Within r2SCAN meta-GGA, Mg3RhSn in #63 is found to have a density of states at the Fermi energy of 0.40 per eV per atom.
Rh2PtIn in #139 was studied in r2SCAN meta-GGA, where its density of states at the Fermi energy equals 0.96 per eV per atom.
Zr3Cu5Al6 in #59 was studied in r2SCAN meta-GGA, where its density of states at the Fermi energy equals 0.54 per eV per atom.
Within r2SCAN meta-GGA, Sc2Mg8Ag in P4/mmm is found to have a density of states at the Fermi energy of 0.53 per eV per atom.